Relaxed structures from a DFT study of the reaction Cl* + H* → HCl(g) (recombinative desorption) at two top atoms that face each other across a trough (Al-Cl and Sb-H) on otherwise clean AlSb(110)

They can include metastable forms and reference structures, such as a clean host or a free molecule. Learned potentials proposed many of the starting structures, and made any amorphous part.

A slab (Al30ClH13Sb30), relaxed in r2SCAN+rVV10 with the first 24 atoms held:
74
Lattice="13.0637 0 0 0 12.3166 0 0 0 25" pbc="T T F"
H 2.177 3.626 6
H 6.532 3.626 6
H 10.886 3.626 6
H 2.177 9.784 6
H 6.532 9.784 6
H 10.886 9.784 6
H 0 0.912 6.114
H 4.355 0.912 6.114
H 8.709 0.912 6.114
H 0 7.071 6.114
H 4.355 7.071 6.114
H 8.709 7.071 6.114
Al 0 0 7.404
Al 4.355 0 7.404
Al 8.709 0 7.404
Sb 2.177 4.619 7.404
Sb 6.532 4.619 7.404
Sb 10.886 4.619 7.404
Al 0 6.158 7.404
Al 4.355 6.158 7.404
Al 8.709 6.158 7.404
Sb 2.177 10.777 7.404
Sb 6.532 10.777 7.404
Sb 10.886 10.777 7.404
Al 10.882 3.005 9.549
Al 2.183 9.144 9.523
Al 6.527 9.156 9.547
Al 10.887 9.154 9.546
Sb 0 1.469 9.601
Sb 4.357 1.472 9.601
Sb 8.71 1.461 9.604
Al 2.177 3.01 9.556
Al 6.539 3.007 9.551
Sb 0.001 7.615 9.616
Sb 4.358 7.61 9.613
Sb 8.707 7.625 9.606
Sb 10.873 4.534 11.749
Sb 2.181 10.69 11.708
Al 4.37 12.229 11.741
Al 13.051 12.218 11.734
Sb 2.184 4.515 11.771
Sb 6.548 4.527 11.75
Al 0.001 6.062 11.769
Al 4.366 6.064 11.769
Al 8.706 6.097 11.769
Sb 6.536 10.672 11.764
Sb 10.88 10.669 11.764
Al 8.707 12.232 11.756
Al 2.221 9.057 13.827
Sb 4.375 1.539 13.874
Sb 8.697 1.5 13.91
Sb 13.062 1.531 13.86
Al 6.547 3.111 14.042
Al 10.865 3.062 14.003
Sb 4.381 7.543 13.963
Sb 8.698 7.643 13.966
Sb 13.054 7.609 13.963
Al 6.49 9.172 14.009
Al 10.886 9.179 14.012
Al 2.185 3.088 14.067
Al 0.039 5.548 15.636
Al 8.665 5.579 15.633
Al 8.698 11.799 15.59
Al 4.615 11.907 15.587
Al 12.846 11.903 15.572
Sb 2.196 10.8 15.919
Al 4.335 5.953 16.13
Sb 2.208 4.312 16.4
Sb 6.49 4.345 16.381
Sb 10.877 4.325 16.353
Sb 6.587 10.435 16.418
Sb 10.842 10.47 16.401
H 2.185 9.759 17.256
Cl 4.28 7.351 17.771
